Computed values

According to DFT-PBEsol, Li4Pt2Ba (I4/mmm) (remark: without LO-TO splitting) has a highest-frequency Γ mode without LO–TO splitting of 425 cm^-1.
According to r2SCAN+SOC, W3Ta2Ti (P2/m) has an atomic volume of 16.6 Å³ per atom.
At the DFT-HSE06 level, BiMn2S (R-3m) shows a calculated VBM–CBM gap of 0.00 eV.
According to PET-OMAD-S (machine-learned potential), PbSi3 (C2/m) has a formation energy per atom of 0.29 eV atom⁻¹.
At the DFT-HSE06 level, Zn2CuNb (P4/mmm) shows a Debye temperature Θ_D from the average sound velocity of 381.3 K.
At the DFT-PBEsol level, GeSiC2 (P-4m2) (+2% biaxial strain in the (001) plane) shows a calculated direct band gap of 1.693 eV.
According to DFT-r2SCAN, chalcostibite CuSbS2 (Pnma) has a maximum distance from Sb to its first-shell neighbors of 2.585 Å.
At the HSE12s level, ZnAgLaAs2 (P3m1) (on the lattice of LaAgZnP2) shows a calculated direct band gap of 1.020 eV.
According to r2SCAN+D3(BJ), Na2RbCsSe2 (P4mm) has a static dielectric constant of 7.7.
According to DFT-HSE06, AlPd2Mg (Fm-3m) has a DOS within ~0.2 eV of E_F of 0.312 states/eV per atom.
According to DFT-HSE06, Nb4TiMo (P-3m1) has a DOS within ~0.2 eV of E_F of 0.994 states/eV per atom, a Voigt–Reuss–Hill shear modulus of 31.46 GPa, an E_Hill of 89.30 GPa, a stiffness matrix element C11 of 226.1 GPa, a stiffness matrix element C12 of 151.0 GPa and a stiffness matrix element C13 of 167.1 GPa.
At the DFT-r2SCAN level, AlCu2Ni (I4/mmm) shows a cell parameter a of 3.519 Å, a cell parameter along the c axis of 7.526 Å, a D_calc of 7.583 g cm⁻³ and a mean NN distance of 2.488 Å.